DFT results

We ran LDA on a two-dimensional crystal of BiSb3Se4Te2 (Pm, no. 6) (1L) and found that its electron affinity is 4.81 eV.

When the (001) YNbO4 surface (P2/c, no. 13) (10.5 Å thick layer) is calculated with PBE, the electron affinity is 3.82 eV.

We ran PBE0@PBE on the (010) Mg2ZnO3 surface (Immm, no. 71) (6.4 Å thick layer) and found that its electron affinity is 2.09 eV.

When the (001) surface of scheelite-type BaWO4 (I41/a) (6.5 Å film) is calculated with PW91, the electron affinity is 2.34 eV.

We ran PBEsol on the (010) MgCd2ZnS4 surface (Cm, no. 8) (4.0 Å thick layer) and found that its electron affinity is 3.56 eV.

We ran HSE06@PBE on the (11-20) surface of HgZnSSe (R3m) (6.1 Å film) and found that its electron affinity is 4.06 eV.

We ran HSE06 on a (100) slab of ZrTiO4 (approximately 8 Å thick) and found that its electron affinity is 3.32 eV.

When a two-dimensional crystal of Bi2InSbTe6 is calculated with HSE03 (remark: doubtful), the electron affinity is 4.87 eV.

When the (11-20) MgZnO2 surface (R-3m, no. 166) (6.1 Å thick layer) is calculated with PBE, the electron affinity is 4.13 eV.

When a (110) slab of InAs (approximately 9 Å thick) is calculated with PBEsol, the electron affinity is 4.07 eV.

We ran PBE on the (11-20) K2Pb2PSb surface (P3m1, no. 156) (4.4 Å thick layer) and found that its electron affinity is 2.72 eV.

When the (001) theta-Al2O3 surface (10.9 Å thick layer) is calculated with PBE, the electron affinity is 3.79 eV. Experimentally, Al2O3 (phase not stated) has an electron affinity of 1.35 eV.

When the (010) In2Ga2AlP5 surface (Imm2, no. 44) (6.0 Å thick layer) is calculated with PBEsol, the electron affinity is 5.02 eV.

We ran r²SCAN on the (010) AlBN2 surface (Pmc2_1, no. 26) (20.1 Å thick layer) and found that its electron affinity is 2.85 eV.

When a two-dimensional crystal of BiSbTe3 (P2/m, no. 10) (2-layer slab) is calculated with optB88-vdW, the electron affinity is 4.58 eV.

When a Ti-on-Bi substitution in a sheet of BiBr3 (with 12.5% titanium) is calculated with PBE, the electron affinity is 4.91 eV.